CoNi7 (P4/mmm, tetragonal) by DFT (r2SCAN) => maximum on-site magnetic moment 1.98 μ_B, saturation magnetic polarisation J_s 0.96 T, absolute value of the spin polarization at E_F 75 %, ferromagnetic stabilization energy relative to the lowest competing magnetic order 42 meV per magnetic atom
SrEuGa4H4 (P-3m1, trigonal) by DFT (r2SCAN) => maximum on-site magnetic moment 6.70 μ_B, saturation magnetic polarisation J_s 0.53 T, absolute value of the spin polarization at E_F 47 %, ferromagnetic stabilization energy relative to the lowest competing magnetic order 1 meV per magnetic atom
Eu2RuH6 (Fm-3m, cubic) by DFT (r2SCAN) => maximum on-site magnetic moment 6.76 μ_B, saturation magnetic polarisation J_s 1.57 T, ferromagnetic stabilization energy relative to the lowest competing magnetic order 13 meV per magnetic atom
ordered K0.5Li0.5MnO2 (Pmn21, orthorhombic) by r2SCAN+U+rVV10 => maximum on-site magnetic moment 3.28 μ_B, saturation magnetic polarisation J_s 0.00 T, ferromagnetic stabilization energy relative to the lowest competing magnetic order -64.2 meV per magnetic atom
LiFeSiO4 (Pc, monoclinic) by r2SCAN+U => maximum on-site magnetic moment 3.82 μ_B, saturation magnetic polarisation J_s 0.00 T, ferromagnetic stabilization energy relative to the lowest competing magnetic order -4 meV per magnetic atom
CoMoI5 (C2/m, monoclinic) by r2SCAN+U+rVV10 => maximum on-site magnetic moment 2.60 μ_B, saturation magnetic polarisation J_s 0.00 T, ferromagnetic stabilization energy relative to the lowest competing magnetic order -16 meV per magnetic atom
MnMo2N3 (P63/mcm, hexagonal) by DFT (r2SCAN) => maximum on-site magnetic moment 3.85 μ_B, saturation magnetic polarisation J_s 0.63 T, absolute value of the spin polarization at E_F 19 %
Ni2SnS4 (Cmmm) by DFT (r2SCAN) => maximum on-site magnetic moment 1.31 μ_B, saturation magnetic polarisation J_s 0.00 T, ferromagnetic stabilization energy relative to the lowest competing magnetic order -317 meV per magnetic atom
LiCr2VO6 (R3, rhombohedral) by DFT (r2SCAN) => maximum on-site magnetic moment 2.27 μ_B, saturation magnetic polarisation J_s 0.00 T, ferromagnetic stabilization energy relative to the lowest competing magnetic order -1 meV per magnetic atom
CsCrON (Imma, orthorhombic) by DFT-PBE => maximum on-site magnetic moment 1.17 μ_B, saturation magnetic polarisation J_s 0.00 T, absolute value of the spin polarization at E_F 0.0 %, ferromagnetic stabilization energy relative to the lowest competing magnetic order -41 meV per magnetic atom
NaTiCl4 (Cmcm, orthorhombic) by r2SCAN+rVV10 => maximum on-site magnetic moment 0.79 μ_B, saturation magnetic polarisation J_s 0.00 T, ferromagnetic stabilization energy relative to the lowest competing magnetic order -26.4 meV per magnetic atom
NiAl(OH)6 (P1) by r2SCAN+U+rVV10 => maximum on-site magnetic moment 0.98 μ_B, saturation magnetic polarisation J_s 0.00 T, ferromagnetic stabilization energy relative to the lowest competing magnetic order -2 meV per magnetic atom
GdRh2Be2 (P-3m1, trigonal) by DFT-PBE => maximum on-site magnetic moment 6.98 μ_B, saturation magnetic polarisation J_s 0.00 T, absolute value of the spin polarization at E_F 0.0 %, ferromagnetic stabilization energy relative to the lowest competing magnetic order -1 meV per magnetic atom
NiCr2S2Cl4 (C2/m) by r2SCAN+rVV10 => maximum on-site magnetic moment 2.72 μ_B, saturation magnetic polarisation J_s 0.00 T, ferromagnetic stabilization energy relative to the lowest competing magnetic order -42 meV per magnetic atom
NiVTe2 (Pmna) by r2SCAN+rVV10 => maximum on-site magnetic moment 1.72 μ_B, saturation magnetic polarisation J_s 0.00 T, absolute value of the spin polarization at E_F 0.0 %, ferromagnetic stabilization energy relative to the lowest competing magnetic order -48 meV per magnetic atom
TiMnB4 (P6/mmm, hexagonal) by DFT (r2SCAN) (remark: the magnetic order is undecided) => maximum on-site magnetic moment 3.19 μ_B, saturation magnetic polarisation J_s 0.65 T, absolute value of the spin polarization at E_F 35 %, ferromagnetic stabilization energy relative to the lowest competing magnetic order 0.5 meV per magnetic atom